Calculated properties

F<sub>2</sub>O<sub>5</sub>Si<sub>3</sub> (Ama2); r2SCAN; net moment 0.00 μB/atom
As<sub>2</sub>Sc<sub>3</sub> (P4/mbm); r2SCAN (remark: the magnetic order is undecided); net moment 0.17 μB/atom
Fe3Ru2F15 (P-1); r2SCAN+rVV10; net moment 0.35 μB/atom
KSe<sub>6</sub>Ta<sub>2</sub> (C2/m); r2SCAN; net moment 0.00 μB/atom
tetragonal strontium magnesium tungstate; HSE06; net moment 0.00 μB/atom
Mn2O3F (Cmcm); r2SCAN+rVV10; net moment 0.00 μB/atom
Be<sub>2</sub>C<sub>2</sub>Y (P-3m1); r2SCAN; net moment 0.00 μB/atom
chalcopyrite silver indium telluride; HSE06; net moment 0.00 μB/atom
Lu<sub>3</sub>Rh<sub>4</sub>Zr (Im-3m); PBE; net moment 0.00 μB/atom
HSeY (P-6m2); HSE06; net moment 0.00 μB/atom
InLi<sub>2</sub>Mn (Fm-3m); r2SCAN; net moment 1.04 μB/atom
orthorhombic CoTe2 (Pnnm); r2SCAN+rVV10; net moment 0.33 μB/atom
Cs<sub>2</sub>N<sub>2</sub>SZn<sub>3</sub> (P2<sub>1</sub>/m); r2SCAN; net moment 0.00 μB/atom
calcium tungstate (I4<sub>1</sub>/a); r2SCANh; net moment 0.00 μB/atom
C<sub>5</sub>Nb<sub>4</sub>Y (R-3m); r2SCAN; net moment 0.00 μB/atom
Au<sub>7</sub>Pd<sub>7</sub>Tb<sub>2</sub> (P222); r2SCAN (remark: 4f moments left out); net moment 0.00 μB/atom